Simulation summary

Task: estimate the DFT (r2SCAN) result for a Ga atom (bonded to 4 O; 3.84 Å from the defect) at an O vacancy holding one H (charge +1; as H on metal; the missing O was bonded to 2 In and 1 Ga; nearest metals In at 2.1 Å, In at 2.2 Å, Ga at 2.9 Å, Zn at 3.8 Å and Zn at 4.1 Å) in low-density amorphous structure of InGaZnO4 at 5.53 grams per cubic centimetre (remark: such values missed their lab check; a learned potential made the glass).
Answer: ⁷¹Ga C_Q -23.7 MHz and EFG tensor asymmetry 0.51